Simulation summary

Task: estimate the r2SCAN result for trigonal Zn₁₁I₂O₁₈ (P3̄, No. 147).
Answer: theoretical Eg 1.1 eV

Task: estimate the r2SCAN result for CaNiSi (P4/nmm).
Answer: bulk modulus B 68 GPa

Q: What does PBEsol give for a (331) slab of cubic Au₂HfAl (Fm3̄m, No. 225) (remark: perhaps lowered by a distortion)?
A: The surface energy σ is 1.4 J/m².

Q: What does r2SCAN give for a (100) slab of tetragonal V₃WRe₅Al (I4/mmm, No. 139)?
A: The E_vac − EF is 4.9 eV.

Task: estimate the r2SCAN result for a (112̄2) slab of hexagonal Lu₂OsAl₃ (P6₃/mmc, No. 194).
Answer: surface energy σ 1.6 J/m²

Q: What does r2SCAN give for the (100) surface of Zr2Ni2Sn (P4/mbm) (no spin)?
A: The surface energy σ is 2.0 J/m².

Task: estimate the r2SCAN+D4 result for Bi6Mo2O15 (C2).
Answer: volume 16 Å3/atom

Q: What does r2SCAN+rVV10 give for a (101̄7) slab of rhombohedral MgGaSbTe (R3m, No. 160)?
A: The surface energy σ is 0.7 J/m².